[hybrid DFT (HSE06)] Na8HgTe4 (P4/mmm): calculated least direct gap = 1.71 eV
[hybrid DFT (HSE06)] Cu2CdGeSeS3 (Cm): calculated least direct gap = 1.46 eV, calculated band gap with spin-orbit coupling = 1.44 eV, density = 4.84 g/cm³, energy above competing phases = 4 meV/atom
[hybrid DFT (HSE06)] GeTaO4F (P4/n): calculated least direct gap = 6.19 eV, density = 5.76 g/cm³, energy above competing phases = 110 meV/atom
[hybrid DFT (HSE06)] Ge2O3 (R-3): calculated least direct gap = 4.53 eV, calculated band gap with spin-orbit coupling = 4.16 eV
[HSE06+D3] Pb3CdBr8 (P6_3mc): calculated least direct gap = 3.92 eV, density = 5.54 g/cm³, energy above competing phases = 60 meV/atom
[hybrid DFT (HSE06)] chromic arsenate (Cmcm): calculated least direct gap = 3.96 eV
[hybrid DFT (HSE06)] PbFCl-type strontium fluoride iodide: calculated least direct gap = 5.53 eV
[hybrid DFT (HSE06)] Pr2Hf2O7 (Fd-3m) (remark: 4f levels left out): calculated least direct gap = 5.66 eV
[hybrid DFT (HSE06)] MgAl2Sb4I8 (P-3m1): calculated least direct gap = 1.23 eV
[hybrid DFT (HSE06)] ZnBe3Te4 (Pmn2_1): calculated least direct gap = 2.80 eV, calculated band gap with spin-orbit coupling = 2.29 eV
[HSE06+D3] stibioclaudetite (SbAsO3) (P21/c): calculated least direct gap = 4.56 eV, calculated band gap with spin-orbit coupling = 4.43 eV, density = 5.24 g/cm³, energy above competing phases = -13 meV/atom
[hybrid DFT (HSE06)] KP4N7 (Pnma): calculated least direct gap = 5.41 eV
[hybrid DFT (HSE06)] BiBO3 (P21/c): calculated least direct gap = 4.43 eV, calculated band gap with spin-orbit coupling = 3.95 eV
[DFT (r2SCAN)] NbVO5 (P4/n): calculated least direct gap = 2.30 eV
[hybrid DFT (HSE06)] Cs2NdTbTe4 (Pmma) (remark: 4f levels left out): calculated least direct gap = 1.97 eV, calculated band gap with spin-orbit coupling = 1.68 eV
[hybrid DFT (HSE06)] Mg2ZnS3 (Cmc2_1): calculated least direct gap = 4.19 eV